| compound | space group | system | theory | remark | result |
|---|---|---|---|---|---|
| orthorhombic Au5Ge3La2 | Ibam | (1 2 0) slab | r2SCAN meta-GGA | - | surface energy 0.88 J/m2 |
| SrGaH5 | Pnma | - | r2SCAN meta-GGA | - | shear modulus 17 GPa; Young's modulus 41 GPa |
| cubic OZn3Zr3 | Fd-3m | - | r2SCAN+rVV10 | - | density 7.40 g/cm³; energy above competing phases 12 meV/atom; cohesive energy 4.79 eV/atom; states at Fermi level 0.59 per eV per atom |
| LiInO2 | I41/amd | - | r2SCAN+rVV10 | - | shear modulus 66 GPa; Young's modulus 165 GPa |
| monoclinic AlGe2NdO7 | P21/c | - | HSE06 hybrid DFT | 4f moments left out | magnetic moment 0.00 μB/atom |
| orthorhombic TiW | Cmmm | - | r2SCAN meta-GGA | - | volume 16.0 Å³/atom |
| KCdAs | P63/mmc | - | r2SCAN meta-GGA | - | volume 29.7 Å³/atom |
| hexagonal La10Sb3Te3 | P-62m | - | r2SCAN+rVV10 | - | shear modulus 31 GPa; Young's modulus 80 GPa |
| sinoite (disilicon dinitride oxide) | - | - | HSE06 hybrid DFT | - | electronic permittivity 3.13; lowest optical vibration at Γ 183 cm⁻¹; highest vibration at Γ, with the longitudinal shift 1240 cm⁻¹ |
| monoclinic lead arsenite (PbAs2O4) | P21/c | - | HSE06 hybrid DFT | - | calculated least direct gap 3.97 eV; calculated band gap with spin-orbit coupling 3.79 eV |
| tetragonal BaLa2S5Zn | I4/mcm | - | DD-RSH-CAM with spin-orbit coupling | - | calculated excess of the least direct gap over the band gap by DD-RSH-CAM 0.00 eV |
| monoclinic O48PdRu11 | C2 | - | r2SCAN+rVV10 | the magnetic order is undecided | largest atomic moment 0.39 μB; magnetisation 0.03 T; lead of parallel spins over the best other order 0.0 meV per magnetic atom |